DFT results

## Ca5AsN5 [Pbcm, no. 57]
DFT (r2SCAN) results
calculated bandgap energy: 2.27 eV

## PuTa6Cl18 [R-3, no. 148]
r²SCAN+U results
calculated bandgap energy: 0.25 eV

## CeZrV2O6 [R3, no. 146]
hybrid DFT (HSE06) results
calculated bandgap energy: 2.00 eV

## NiMn2Se4 [C2/m]
hybrid DFT (HSE06) results
calculated bandgap energy: 0.00 eV

## Y3RhPd2In3 [P-62m, no. 189]
DFT (r2SCAN) results
calculated bandgap energy: 0.00 eV

## TlNdSe2 [R-3m]
GW (G₀W₀@r²SCAN) results
remark: 4f levels left out
calculated bandgap energy: 2.28 eV

## Fr2CuMnCl6 [I4/mmm, no. 139]
hybrid DFT (HSE06) results
calculated bandgap energy: 1.80 eV

## NaPuO(AsO4) [C2/c, no. 15]
r²SCAN+U results
calculated bandgap energy: 1.40 eV

## La6ZnSn2 [P-62m, no. 189]
DFT (r2SCAN) results
calculated bandgap energy: 0.00 eV

## Pb3ZrF10 [Cmcm, no. 63]
hybrid DFT (HSE06) results
calculated bandgap energy: 6.14 eV

## BiRh2Se2 [P2_1/m, no. 11]
hybrid DFT (HSE06) results
calculated bandgap energy: 0.00 eV

## TlInH [P1]
hybrid DFT (HSE06) results
calculated bandgap energy: 0.00 eV

## In2S3 [Cc, no. 9]
r²SCAN+rVV10 results
calculated bandgap energy: 1.52 eV
experimental value: In2S3 (β, I41/amd): band gap = 2.1 eV (indirect)

## K4LiRh3O8 [R-3m, no. 166]
hybrid DFT (HSE06) results
calculated bandgap energy: 1.07 eV

## Pb2NiNpO8 [Cmmm, no. 65]
hybrid DFT (HSE06) results
calculated bandgap energy: 2.48 eV

## Ba16Pt3Au5 [Cm, no. 8]
DFT (r2SCAN) results
calculated bandgap energy: 0.00 eV

## NbRuAs [Pnma, no. 62]
hybrid DFT (HSE06) results
calculated bandgap energy: 0.00 eV

## Np2O2IBr [P4mm, no. 99]
hybrid DFT (HSE06) results
calculated bandgap energy: 2.30 eV

## CsWH2F8 [P-1]
hybrid DFT (HSE06) results
calculated bandgap energy: 2.16 eV

## Na2PbThSe4 [P2/m, no. 10]
r²SCAN+rVV10 results
calculated bandgap energy: 1.78 eV

## CdNi2AsO6 [P1, no. 1]
hybrid DFT (HSE06) results
calculated bandgap energy: 2.06 eV

## K3CeTh2Se6 [C2/m, no. 12]
r²SCAN+rVV10 results
calculated bandgap energy: 0.00 eV

## C5H13NO [P2_1/c, no. 14]
hybrid DFT (HSE06) results
calculated bandgap energy: 6.56 eV

## Rb2CdPu3O12 [P1]
hybrid DFT (HSE06) results
calculated bandgap energy: 2.40 eV

## Nb2CS2 [R-3m, no. 166]
hybrid DFT (HSE06) results
calculated bandgap energy: 0.00 eV
experimental value: Nb2CS2 (MXene): band gap = 0 eV (a metal, no gap)

## YTaRh2Sb2 [Pmn2_1, no. 31]
hybrid DFT (HSE06) results
calculated bandgap energy: 1.29 eV

## Rb2MnSe2 [Ibam, no. 72]
hybrid DFT (HSE06) results
calculated bandgap energy: 3.13 eV

## CaPtP2 [P2/m]
DFT (r2SCAN) results
calculated bandgap energy: 0.00 eV

## LiCd2InS4 [Cm, no. 8]
hybrid DFT (HSE06) results
calculated bandgap energy: 2.34 eV

## RbMnTc2O8 [P-3, no. 147]
hybrid DFT (HSE06) results
calculated bandgap energy: 0.00 eV

## Rb3PaNp2S6 [C2/m]
hybrid DFT (HSE06) results
calculated bandgap energy: 0.00 eV

## MnF6 [P-1, no. 2]
hybrid DFT (HSE06) results
calculated bandgap energy: 1.97 eV